r2SCAN meta-GGA predicts that orthorhombic Rh$_{2}$PbGe in Pmmn has a mean atomic volume of 17.9 Å³ per atom.
VASP (PBEsol) predicts that Si:B ([B] = 10^18.15 cm⁻³) grown at 1000 °C (remark: an upper limit) has a common logarithm of the compensating charge per cubic centimetre of 12.